Computed values

HSE gives LuScAl4S8 (space group C2/m) an energy of formation of -1.36 eV/atom. r²SCAN gives Sr2CuO4 (space group I4/mmm) (at 4 GPa) a change in volume of -3.051 %.